{"compound": "NiCu₃Ag₂", "space_group": "P3̄m1, no. 164", "method": "EAM (force field)", "lowest optical phonon at the zone centre (negative if imaginary) [cm⁻¹]": 42.53}
{"compound": "Co2AlSi", "space_group": "Fm-3m", "system": "+0.8% biaxial strain in the (110) plane", "method": "GGA-PBEsol", "lowest optical phonon at the zone centre (negative if imaginary) [cm⁻¹]": 227.5}
{"compound": "Mg₄Co", "space_group": "I4/m, no. 87", "method": "r²SCAN", "lowest optical phonon at the zone centre (negative if imaginary) [cm⁻¹]": 163.4}
{"compound": "Co₂AgAl₃", "space_group": "P4/mmm, no. 123", "method": "GGA-PBEsol", "lowest optical phonon at the zone centre (negative if imaginary) [cm⁻¹]": 76.55, "resistivity from phonons at 300 K (in the basal plane) [μΩ cm]": 12.21, "resistivity from phonons at 300 K (along c) [μΩ cm]": 9.814, "electron-phonon coupling constant λ": 0.193, "electrons' mean free path at 300 K [nm]": 15.79}
{"compound": "2H delafossite AgAlO₂", "system": "+0.75% uniaxial deformation along [11̄00]", "method": "r²SCAN", "lowest optical phonon at the zone centre (negative if imaginary) [cm⁻¹]": 47.44, "mean lattice thermal conductivity at 300 K [W/(m K)]": 41.66, "lattice thermal conductivity across the c axis at 300 K [W/(m K)]": 44.39, "lattice thermal conductivity along the c axis at 300 K [W/(m K)]": 36.21, "mean lattice thermal conductivity at 300 K with a single isotope of each element [W/(m K)]": 42.22}
{"compound": "CaLa₂CrO₆", "space_group": "R3̄, no. 148", "method": "MACE-MPA-0 (machine-learned potential)", "lowest optical phonon at the zone centre (negative if imaginary) [cm⁻¹]": 70.91}
{"compound": "AlP", "space_group": "P4₂/mnm, no. 136", "system": "(100) biaxial strain, ε = +3%", "method": "r²SCAN", "lowest optical phonon at the zone centre (negative if imaginary) [cm⁻¹]": 62.67, "mean electronic relative permittivity": 7.239, "long-wavelength refractive index (mean over directions)": 2.691, "expt.": "unstrained AlP (cubic, F-43m): electronic permittivity = 7.4; unstrained AlP (zincblende, F-43m): refractive index = 3 (300 K)"}
{"compound": "GeZr2C3", "space_group": "P3m1", "method": "MACE-MPA-0 (machine-learned potential)", "lowest optical phonon at the zone centre (negative if imaginary) [cm⁻¹]": 14.67}
{"compound": "NbPd₅Zn", "space_group": "P4/mmm, no. 123", "method": "PET-OMat-S (machine-learned potential)", "lowest optical phonon at the zone centre (negative if imaginary) [cm⁻¹]": 101.1}
{"compound": "Sc₃InGaN₅", "space_group": "R3m, no. 160", "method": "PET-OMAD-S (machine-learned potential)", "lowest optical phonon at the zone centre (negative if imaginary) [cm⁻¹]": 85.28, "mean lattice thermal conductivity at 300 K [W/(m K)]": 7.066, "lattice thermal conductivity across the c axis at 300 K [W/(m K)]": 8.267, "lattice thermal conductivity along the c axis at 300 K [W/(m K)]": 4.663, "mean lattice thermal conductivity at 300 K with a single isotope of each element [W/(m K)]": 7.088}
{"compound": "MgAlIn₂", "space_group": "I4̄m2, no. 119", "system": "(001) biaxial strain, ε = -1.5%", "method": "r²SCAN", "lowest optical phonon at the zone centre (negative if imaginary) [cm⁻¹]": 83.33}
{"compound": "MnGa", "space_group": "P2₁3, no. 198", "method": "PET-OMat-S (machine-learned potential)", "lowest optical phonon at the zone centre (negative if imaginary) [cm⁻¹]": 86.90}
{"compound": "MgZrIrIn", "space_group": "F4̄3m, no. 216", "system": "(001) biaxial strain, ε = +3%", "method": "PET-OMat-S (machine-learned potential)", "lowest optical phonon at the zone centre (negative if imaginary) [cm⁻¹]": 117.5}
{"compound": "Rh₃Cu₆InSn₂", "space_group": "C2/m, no. 12", "method": "GGA-PBEsol", "lowest optical phonon at the zone centre (negative if imaginary) [cm⁻¹]": 75.91}
{"compound": "Au₂ZnGa₂", "space_group": "P3̄m1, no. 164", "method": "GGA-PBEsol", "lowest optical phonon at the zone centre (negative if imaginary) [cm⁻¹]": 32.99}
{"compound": "CdAt₂", "space_group": "P4₂/nmc, no. 137", "method": "r²SCAN+D3(BJ)", "lowest optical phonon at the zone centre (negative if imaginary) [cm⁻¹]": 19.90}
{"compound": "Zr2Sn", "space_group": "I4/mmm", "method": "PET-OMat-S (machine-learned potential)", "lowest optical phonon at the zone centre (negative if imaginary) [cm⁻¹]": 150.9}
{"compound": "Ga₄AlP₂As₃", "space_group": "R3m, no. 160", "system": "ε_biax = +3% in the (0001) plane, all other strains zero", "method": "GGA-PBEsol", "lowest optical phonon at the zone centre (negative if imaginary) [cm⁻¹]": 45.82}
{"compound": "Zr₂NbNi₂", "space_group": "Immm, no. 71", "method": "GGA-PBEsol", "lowest optical phonon at the zone centre (negative if imaginary) [cm⁻¹]": 110.9}
{"compound": "SrAgSi", "space_group": "P6₃/mmc, no. 194", "method": "PET-MAD-S 1.6 (machine-learned potential)", "lowest optical phonon at the zone centre (negative if imaginary) [cm⁻¹]": 72.29}
{"compound": "NiSi2", "space_group": "Fm-3m", "system": "+2.25% shear strain between [110] and [001]", "method": "HISS", "lowest optical phonon at the zone centre (negative if imaginary) [cm⁻¹]": 317.3}
{"compound": "Ge₄S₇Te", "space_group": "R3m, no. 160", "method": "r²SCAN", "lowest optical phonon at the zone centre (negative if imaginary) [cm⁻¹]": 58.75}
{"compound": "Cu₂As", "space_group": "P4/nmm, no. 129", "method": "r²SCAN", "lowest optical phonon at the zone centre (negative if imaginary) [cm⁻¹]": 67.47}
{"compound": "half-Heusler MgPtSb", "space_group": "F-43m", "method": "PBEsol+SOC", "lowest optical phonon at the zone centre (negative if imaginary) [cm⁻¹]": 140.3}